First-principles data

Within DFT-PBEsol, trigonal C1 Mo4 N4 Ta1 (P3m1) is found to have a phonon-limited resistivity at 300 K of 30.0 μΩ cm.

Within DFT (LDA), CdPbP2 (I-42d) is found to have a volume of 25.5 Å³ per atom.

Within DFT-HSE06, tetragonal Al1 Co2 Ni1 (P4/mmm) (-1% uniaxial strain along [110]) (remark: without LO-TO splitting) is found to have a highest zone-center phonon of 338 cm⁻¹.

rhombohedral Cs4 Se1 Te1 (R-3m) was studied in DFT-HSE06, where its calculated smallest direct gap equals 2.750 eV.